Computed values

Within r2SCAN meta-GGA, the (103) LiBe2BO4 surface (I-4, no. 82) (remark: may be polar) is found to have a surface energy of 1.49 J/m^2.
KCOF3 (P-3m1) was studied in r2SCAN+rVV10, where its magnetic moment equals 0.00 μB/atom.
the (11-20) LiPtGa surface (P-3m1, no. 164) was studied in DFT (PBEsol), where its surface energy equals 1.20 J/m^2.
Y2Fe3Al (R-3m) was studied in r2SCAN meta-GGA, where its modulus of rigidity (G) equals 56 GPa and its elastic modulus equals 137 GPa.